Si3GeN4 [Pm] / DFT (LDA) (remark: doubtful: it includes the strain energy of another functional's geometry) / mixing energy relative to SiN and GeN in the Pnnm structure: 4.918 meV per atom